Simulation summary

r²SCAN+rVV10 run on Fr4RhO4 [C2/m] finished: electron effective mass along [010] = 1.9 m0, effective mass of electrons at an angle of 5° to the crystallographic c axis = 9.0 m0
r²SCAN+U run on Bi2NiGeO6 [R3] finished: conduction-band effective mass parallel to the ab plane = 0.93 m0, electron effective mass along c = 0.86 m0